Q: What does GGA-PBEsol give for orthorhombic MoW3Nb in Fmm2 (at 2 GPa)?
A: The volume per atom is 15.8 Å³/atom.

Q: What does HSE06 hybrid DFT give for cubic ZrSi3 in Pm-3m?
A: The volume per atom is 15.5 Å³/atom.